oxygen vacancy near the interface between amorphous Al<sub>2</sub>O<sub>3</sub> and ZnO(11-20), layer: amorphous Al<sub>2</sub>O<sub>3</sub>, distance from interface 1: 0.5 Å, bonded atoms: 2 Al + 1 Zn by TASK (remark: one site in one model; one charge is only metastable; a lower structure may be missing; the same calculation in HSE06 missed its lab check) => (+2/0) charge transition level above the VBM of ZnO 2.78 eV